Computed values

GGA-PBE predicts that InGa2Al2Sb5 [R3m] (+2% (0001) biaxial strain, out-of-plane dimension fixed) has an energy difference ΔE with respect to the unstrained lattice of 7.961 meV per atom and a half-trace of the in-plane stress tensor (compression negative) of 1.985 GPa. PET-OMAD-S (machine-learned potential) gives GaAlSb2 [P-4m2] (-3% (001) biaxial strain, out-of-plane dimension fixed) an energy difference ΔE with respect to the unstrained lattice of 19.44 meV per atom and a half-trace of the in-plane stress tensor (compression negative) of -3.821 GPa. PET-OMat-S (machine-learned potential) predicts that ZrV3O8 [C2/m] (uniaxial [010] strain of -3%, laterally clamped) has an energy difference ΔE with respect to the unstrained lattice of 11.99 meV per atom and a stress along the uniaxial loading direction (positive for tension) of -11.90 GPa. PET-OMat-S+D3(BJ) (machine-learned potential) gives WMoS4 [P-6m2] (+3% (0001) biaxial strain, out-of-plane dimension fixed) an energy difference ΔE with respect to the unstrained lattice of 25.94 meV per atom and a half-trace of the in-plane stress tensor (compression negative) of 7.534 GPa. PBE+D3 gives CdCl2 (cadmium chloride) [R-3m] (+3% (0001) biaxial strain, out-of-plane dimension fixed) an energy difference ΔE with respect to the unstrained lattice of 8.881 meV per atom and a half-trace of the in-plane stress tensor (compression negative) of 2.086 GPa. SevenNet-0 (machine-learned potential) predicts that InAlO3 [R32] (+1.5% axial strain in the [0001] direction) has an energy difference ΔE with respect to the unstrained lattice of 1.577 meV per atom and a stress along the uniaxial loading direction (positive for tension) of 3.106 GPa. PBE+D3(BJ) gives CdZnSe2 [R3m] ((0001) in-plane biaxial strain of +1%) an energy difference ΔE with respect to the unstrained lattice of 1.370 meV per atom and a half-trace of the in-plane stress tensor (compression negative) of 0.931 GPa. GGA-PBE predicts that Ta3NbAs3P [C2] (+0.8% biaxial strain in the (001) plane) has an energy difference ΔE with respect to the unstrained lattice of 2.652 meV per atom and a half-trace of the in-plane stress tensor (compression negative) of 3.149 GPa. PET-MAD-S 1.6 (machine-learned potential) predicts that HfZrN2 [C2/m] (+1.5% axial strain in the [001] direction) has an energy difference ΔE with respect to the unstrained lattice of 3.664 meV per atom and a stress along the uniaxial loading direction (positive for tension) of 6.464 GPa. PET-OMat-S (machine-learned potential) gives In5GaN6 [P3m1] (-2% axial strain in the [11-20] direction) an energy difference ΔE with respect to the unstrained lattice of 3.084 meV per atom and a stress along the uniaxial loading direction (positive for tension) of -3.256 GPa. GGA-PBE gives a freestanding sheet of MoO3 (molybdenum(VI) oxide) (ε_biax = +0.8% in plane) an energy difference ΔE with respect to the unstrained lattice of 0.688 meV per atom and an average in-plane stress (tensile positive) of 1.001 N/m. GGA-PBEsol gives YSc5N6 [Pmmm] ((001) in-plane biaxial strain of -1.6%) an energy difference ΔE with respect to the unstrained lattice of 9.170 meV per atom and a half-trace of the in-plane stress tensor (compression negative) of -7.779 GPa. rigid-ion Morse (force field) gives Sr2ZrSnO6 [I4/m] (+1.6% axial strain in the [001] direction) an energy difference ΔE with respect to the unstrained lattice of 2.985 meV per atom and a stress along the uniaxial loading direction (positive for tension) of 4.237 GPa. PET-OMAD-S (machine-learned potential) predicts that LaScBiAlO6 [R3] (+3.6% shear, axes [11-20] and [1-100]) has an energy difference ΔE with respect to the unstrained lattice of 3.544 meV per atom and a shear stress σ_s of 2.181 GPa. GFN1-xTB (tight binding) predicts that AlIn2Ga3N6 [Cm] (+0.5% uniaxial strain along [100]) has an energy difference ΔE with respect to the unstrained lattice of 0.128 meV per atom and a stress along the uniaxial loading direction (positive for tension) of 0.573 GPa. PET-MAD-S 1.6 (machine-learned potential) gives KLaC2O6 [Cm] (+1.5% biaxial strain in the (001) plane) an energy difference ΔE with respect to the unstrained lattice of 1.440 meV per atom and a half-trace of the in-plane stress tensor (compression negative) of 1.158 GPa. rigid-ion Morse (force field) predicts that ZrSi2O6 [C222] ((001) in-plane biaxial strain of +1.5%) has an energy difference ΔE with respect to the unstrained lattice of 2.062 meV per atom and a half-trace of the in-plane stress tensor (compression negative) of 1.248 GPa. PET-OMat-S (machine-learned potential) predicts that W3GeSi5 [Cm] ((010) in-plane biaxial strain of -3%) has an energy difference ΔE with respect to the unstrained lattice of 44.34 meV per atom and a half-trace of the in-plane stress tensor (compression negative) of -18.45 GPa. EAM (force field) predicts that AgAl3 [P4/mmm] ((001) in-plane biaxial strain of -2%) has an energy difference ΔE with respect to the unstrained lattice of 4.530 meV per atom and a half-trace of the in-plane stress tensor (compression negative) of -2.218 GPa. GGA-PBEsol gives CdZn2O3 [Imm2] (+1.5% (001) biaxial strain, out-of-plane dimension fixed) an energy difference ΔE with respect to the unstrained lattice of 4.761 meV per atom and a half-trace of the in-plane stress tensor (compression negative) of 3.786 GPa. GGA-PBEsol gives In3GaN4 [Pm] (+2.4% shear strain between [010] and [100]) an energy difference ΔE with respect to the unstrained lattice of 1.386 meV per atom and a shear stress σ_s of 1.285 GPa. LDA predicts that HfTi2SiO8 [Pm] (-1.5% axial strain in the [010] direction) has an energy difference ΔE with respect to the unstrained lattice of 2.818 meV per atom and a stress along the uniaxial loading direction (positive for tension) of -6.056 GPa. SevenNet-l3i5 (machine-learned potential) predicts that ThCN [C2/m] ((100) in-plane biaxial strain of -2%) has an energy difference ΔE with respect to the unstrained lattice of 6.140 meV per atom and a half-trace of the in-plane stress tensor (compression negative) of -2.868 GPa. SevenNet-0 (machine-learned potential) gives CdP4 [P21/c] (+1.5% uniaxial strain along [001]) an energy difference ΔE with respect to the unstrained lattice of 0.461 meV per atom and a stress along the uniaxial loading direction (positive for tension) of 0.486 GPa.